{"formula": "α-cristobalite SiO2(101) with 4.9 single silanols per nm²", "case": "band of the O-H stretch of OH bonded to Si (the higher in wavenumber of 2 such; one mode per cell) at the reacting site after the step O-H* + SiH2I2 → O-SiH2I* + HI, 1.6 nm² cell", "xc": "rev-vdW-DF2", "remark": "such values missed their lab check in r2SCAN+rVV10; the product may have lower forms", "band position (harmonic approximation) [1/cm]": 3708}